Simulation summary

Calculations on the reaction O-MoCl4* + H2O2 → O-MoCl3(OOH)* + HCl (co-reactant's ligand exchange; following O-H* + MoCl5 → O-MoCl4* + HCl; the grafted Mo is bonded to one O of the surface) on alpha-cristobalite SiO2 (101) surface, single silanol coverage 4.9 /nm² (1.63 nm² cell) with r2SCAN+rVV10 (remark: the saddle may be that of another motion) yield a Bader charge of the reacting Mo atom at the transition state of 2.30 e and a Bader charge of the reacting Cl atom at the transition state of -0.28 e.